Calculated properties

Compound; System; Functional; Remark; Result
gaseous Ta(OMe)2; name: dimethoxotantalum; G0W0@ωB97X-D3(BJ)//ωB97X-D3(BJ); "not checked against measurements; a ground state's spin is unsure"; "binding energy of the occupied level numbered 7 from the HOMO, degenerate sets counted once 15.8 eV; binding energy of the occupied level numbered 8 from the HOMO, degenerate sets counted once 16.8 eV; binding energy of the occupied level numbered 9 from the HOMO, degenerate sets counted once 22.1 eV; binding energy of the occupied level numbered 10 from the HOMO, degenerate sets counted once 22.7 eV; binding energy of the occupied level numbered 11 from the HOMO, degenerate sets counted once 30.2 eV; binding energy of the occupied level numbered 12 from the HOMO, degenerate sets counted once 30.9 eV"
monoclinic hafnium oxide; H(i)-W(Hf), net spin 1 μB at charge +2 and 2 μB at charge +1, in a metastable form at charge +1; HISS; "the pair isn't bound at some charges; the host also self-traps holes; such values missed their lab check"; "Eem^vert (h⁺ capture, initial q = +1) 2.65 eV; E_opt (vertical), hole photoionization to the valence band from charge +2 4.78 eV"
second saddle point along the reaction path for Hf–O bond rupture by HCl in water-solvated Hf(OH)F2-OHf(OH)3 (cluster model for HfO2); "3 further explicit waters, etchant at 1 mol/L, its parts already together, a path on which the metal first binds the new group; at this point: Hf-O breaks"; ωB97M-V/SMD//B3LYP-D4; -; "Wiberg bond order (WBO) of the hafnium–oxygen bond to the leaving group 0.06; partial charge on the central Hf from IAO population analysis 1.79 e; leaving-oxygen IAO charge -0.85 e"
the gas-phase ligand exchange WH2(CH3)4 + SiH4 → WH3(CH3)3 + SiH3CH3; -; transition-state theory with Eckart tunneling on ωB97M-V//ωB97X-D3(BJ); "not checked against measurements; part of the path wasn't followed, so the barrier may be higher"; "common logarithm of the high-pressure limiting rate coefficient in cm³ molecule⁻¹ s⁻¹ at 100 °C -21.1; common logarithm of the high-pressure limiting rate coefficient in cm³ molecule⁻¹ s⁻¹ at 200 °C -19.8; common logarithm of the high-pressure limiting rate coefficient in cm³ molecule⁻¹ s⁻¹ at 300 °C -18.9; common logarithm of the high-pressure limiting rate coefficient in cm³ molecule⁻¹ s⁻¹ at 400 °C -18.2"
α-quartz SiO2(10-10) with 7.6 vicinal silanols per nm², after adsorbing 4.6 HF per nm²; 1.31 nm² cell; HSE06//r2SCAN+rVV10; -; shift of the vacuum level from the unmodified surface, relative to the potential deep in the slab 0.25 eV
aqueous cleavage of the Si-O bond of Si(OH)3-OB(OH)3⁻ (a cluster model of borosilicate glass) by HO2⁻ (keeping its O-O bond); 3 further explicit waters, etchant at 1 mol/L, associative path; LC-ωPBE-D3(BJ)/SMD//B3LYP-D4; "this method missed its lab check; the change with temperature is unreliable; continuum solvation is poor at so high a charge"; log10 k (Eyring, per bond, k in s⁻¹, 80 °C, 1 M etchant) 1.2
the aqueous oxidation of the Si-Si bond of SiH(SiH3)F-SiH3 (a cluster model of silicon) by H2O2 with HF; 3 further explicit waters, etchant at 1 mol/L, its parts already together, multistep oxidation; PBE0-D3(BJ)/SMD//B3LYP-D4; "this method missed its lab check; a structure keeps a stray imaginary mode"; complexation free energy at 25 °C (reactant complex minus separated reactants) 22.1 kJ/mol
N2H4* → NH2NH* + H* step on the (10-15) facet of Ru precovered with 1.2 DMBD per nm²; 1.69 nm² cell, dmbd: 2,3-dimethylbutadiene; rev-vdW-DF2; this method missed its lab check on clean surfaces' barriers; "reaction barrier measured from the adsorbed reactant 0.62 eV; Ea,rev (from separately adsorbed products) 1.17 eV"
gallium zinc oxide (amorphous, 2 Ga per 1 Zn); "O atom (bonded to 2 Ga and 1 Zn; 3.00 Å from the defect) at an O vacancy (charge 0; the missing O was bonded to 2 Ga and 2 Zn; nearest metals Zn at 1.6 Å, Zn at 1.6 Å, Ga at 1.9 Å, Ga at 2.5 Å and Ga at 3.5 Å)"; LAK on r2SCAN geometries; "such values missed their lab check; a learned potential made the glass"; ¹⁷O quadrupolar coupling constant C_Q 4.76 MHz
hydroxylated wurtzite ZnO(0001) surface with 5.6 OH per nm² in bridge sites; adsorbed product of the step O-H* + SnI4 → O-SnI3* + HI, coverage 0.92 per nm²; r2SCAN on r2SCAN+rVV10 geometries; "the slab has an unscreened polarization field; the product may have lower forms"; change in the vacuum energy level from the adsorbate-free to the adsorbate-covered surface 1.48 eV
AlN(0001) surface with three F atoms per four surface Al atoms; Al atom (bonded to 2 C and Cl, and to F of the surface) of intact adsorbed AlMe2Cl, coverage 1.00 per nm²; r2SCAN ΔSCF on r2SCAN+rVV10 geometries; "its lab check passed, but had no case like this; the slab has an unscreened polarization field; the slab's own field lowers the top's lines by roughly 0.55 eV against the substrate's; at best metastable, as a reacted form is lower; a bond of the surface opens"; "Al 2p3/2 BE shift from the substrate signal 1.13 eV; initial-state component of the Al 2p3/2 binding energy shift with respect to the substrate line 0.52 eV"
a (110) superlattice of rock-salt MgO and ZnO; 1 and 1 cation planes in turn, stress-free, space group P4/mmm; DD-PBE0 on r2SCAN+rVV10 geometries; not checked against measurements; theoretical energy band gap 4.14 eV